At the PBEsol on HSE06 geometries level, Hf-site vanadium in HfSiO₄ (#141) (charge -2, spin 3/2, about C2v symmetry, nucleus: V with 6 O at 2.12 to 2.22 Å, part of the defect and with the most spin) (remark: not checked against measurements) shows a ⁵¹V quadrupolar coupling constant of 2.70 MHz.
According to DFT (r2SCAN), diffusion of the pair of substitutional Ta and a vacancy on Al sites along the Σ5 (310)[001] symmetric tilt grain boundary in L12 Al3Sc (remark: not checked against measurements) has an energy barrier to migration along [001] of 2.13 eV, an energy barrier to migration along [13̄0] of 3.92 eV, a lowest activation energy for migration along the boundary minus that in the bulk of 0.57 eV and a migration barrier in the easiest direction minus the bulk's, plus the segregation energy of -1.97 eV.
According to CCSD(T)//ωB97X-D3(BJ), the reaction ZrF₄(C₂H₄)(g) → ZrF₃(C₂H₄)(g) + F(g) (remark: not checked against measurements) has a bond dissociation energy (BDE) at 0 K of 6.13 eV.
According to DFT (r2SCAN), a Zn atom (bonded to 4 O; 3.46 Å from the defect) at an O vacancy (charge +2; the missing O was bonded to 1 In and 2 Ga; nearest metals Ga at 2.4 Å, In at 2.5 Å, Ga at 3.4 Å, In at 3.4 Å and Ga at 3.4 Å) in amorphous In-Ga-Zn-O (In:Ga:Zn = 2:3:1) (remark: such values missed their lab check; a learned potential made the glass; includes a lasting rearrangement of the glass) has a ⁶⁷Zn quadrupolar coupling constant C_Q of -26.5 MHz and an EFG tensor asymmetry of 0.32.